[HSE06] IrZnIn2 (space group P6_3/mmc): density of states within about 0.4 eV of the Fermi energy = 0.178 states/eV per atom
[PBEsol] Mg6Zn2SeS5Te2 (space group Fmm2): mean atomic volume = 24.4 Å³ per atom
[r²SCAN+D3(BJ)] SbTe (space group P-3m1), Mo-on-Sb substitution (site 1 of 3), site fraction 1/18: cell spin magnetic moment = 3 μB, maximum local spin moment = 2.327 μB
[SG4] BaAg4Zn4 (space group I4/m), (001) slab, film 9.1 angstroms in thickness: WF = 4.11 eV
[r²SCAN+rVV10] CoTeO3 (space group Pnma), (001) slab, film 7.9 angstroms in thickness (remark: not the ground state): magnetic moment = 0.60 μB/atom
[AM05] Ti2Ir2CoCuAl2 (space group P-4m2): density of states within about 0.4 eV of the Fermi energy = 0.606 states/eV per atom, spin polarization P close to the Fermi level = 14.37 %, maximum local spin moment = 1.024 μB
[r²SCAN+D3(BJ)-ATM] CaZrP2 (space group R-3m), Ti-on-Zr substitution, site fraction 1/7: density of states within about 0.4 eV of the Fermi energy = 0.147 states/eV per atom
[MACE-MPA-0 (machine-learned potential)] CrRh2 (space group P-62m) (remark: without LO-TO splitting): highest Γ-point phonon frequency = 270 cm-1
[HSE06] MnAu3, (0001) thin film, thickness t ≈ 9 Å (remark: not the ground state): maximum local spin moment = 4.656 μB
[PBEsol] LaRuSbO6 (space group P312), (11-20) surface, 10.5 Å film (remark: doubtful: the cells may be in different spin or electronic states, so their differences needn't come from the stated change): specific surface energy = 1.10 J/m²
[HSE06] GaAl2BP4 (space group P3m1), neutral B vacancy, 32-site supercell (remark: doubtful: the cell, or its vacuum, may be too small for this result): theoretical widest DOS gap near the Fermi level EF = 0.606 eV, theoretical E_LUMO − E_HOMO = 0.606 eV
[MACE-MPA-0 (machine-learned potential)] Li2Cu2TiS4 (space group I-42m), (001) slab, film 5.6 angstroms in thickness: specific surface energy = 0.38 J/m²